Crystal	Case	Method	d(Cl–Li) of the new bond in the product [Å]
LiF(100) slab	ligand transfer F* + SiF2Cl2 → Cl* + SiF3Cl, which hands Cl to a top Li atom (originally bonded to 5 F), in-plane supercell area: 1.18 nm2	r2SCAN+rVV10	2.37